Simulation summary

Q: What does optB88-vdW//rev-vdW-DF2 give for the surface reaction CH3CH2NHCH3_ads → CH3CHNHCH3_ads + H_ads on single-crystal Ru(0001) (remark: the same calculation in rev-vdW-DF2 missed its lab check)?
A: The energy barrier for the surface reaction from the adsorbed initial state is 0.67 eV and the E_TS − E(gas-phase reactant) is -0.79 eV.

Task: estimate the optB88-vdW//rev-vdW-DF2 result for the reaction SiCl3* → SiCl2* + Cl* on Mo(321) (remark: the same calculation in rev-vdW-DF2 missed its lab check; a reactant or product has no intact minimum; further bonds break past the saddle).
Answer: energy barrier for the surface reaction from the adsorbed initial state 0.07 eV

Task: estimate the r2SCAN+rVV10//rev-vdW-DF2 result for the surface reaction CH2CHCHCHO_ads → CH2CHCHCO_ads + H_ads on single-crystal Ir(211) (remark: the same calculation in rev-vdW-DF2 missed its lab check).
Answer: energy barrier for the surface reaction from the adsorbed initial state 0.87 eV

Task: estimate the rev-vdW-DF2 result for the reaction Rh(cyclo[CCHCHCHCH])(CO)2* → Rh(CO)2* + cyclo[CCHCHCHCH]* on Rh(211) (remark: this method missed its lab check; the saddle has no imaginary mode on a rigid slab; the barrier may be too low, as DFT didn't follow the whole path).
Answer: energy barrier for the surface reaction from the adsorbed initial state 0.76 eV